Simulation summary

Compound, Case, Method, Remark, Result
"Ge(100)-(2×1), with one Br on each dimer atom", "etch step (*Ge)2GeBr2 + H2O(g) → (*Ge)GeBr2(OH) + *GeH (H2O breaking the Ge-Ge back bond; once the site has reacted with 1 Br2), 1.28 nm² cell", RPBE//r2SCAN+rVV10, r2SCAN+rVV10 missed its lab check on barriers; a higher saddle may lie on the way; includes the strain of a crowded layer; one ligand starts as a bridge to another atom; other bonds change too; the saddle covers only a later part of the step; the saddle covers only part of the step, reverse activation barrier 0.60 eV
α-cristobalite SiO2(101) surface with 4.9 NH2 groups per nm², "etch step (*O)SiF3 + HF(g) + H2O(g) → *OH + H2O(g) + SiF4(g) (HF breaking the last Si-O back bond, with H2O as the proton's relay; once the site has reacted with 2 HF), 1.63 nm² cell", rev-vdW-DF2//r2SCAN+rVV10, "r2SCAN+rVV10 missed its lab check on barriers; a higher saddle may lie on the way; a lower path may exist; the saddle covers only a later part of the step; the saddle covers only part of the step; the surface is metastable, as it has a lower form", reverse barrier from the adsorbed products 0.33 eV
bare (001) face of GaAs with the β-type centered (4×4) reconstruction, "reaction SbH3(g) → SbH2* + H* (dissociative adsorption) at the two atoms of one dimer (bare As and bare As), the dimer is the middle one of its block, 1.28 nm² cell", RPBE//r2SCAN+rVV10, r2SCAN+rVV10 missed its lab check on barriers; other bonds change too, barrier for the reverse reaction 0.31 eV